Simulation summary

* MoSiC2 (space group P3m1), +0.8% biaxial strain in the (0001) plane: PET-OMat-S (machine-learned potential) lowest optical phonon at the zone centre (negative if imaginary) 140.7 cm⁻¹
* CaO$_6$PbSn$_2$ (space group #123): MACE-MPA-0 (machine-learned potential) lowest optical phonon at the zone centre (negative if imaginary) -128.5 cm⁻¹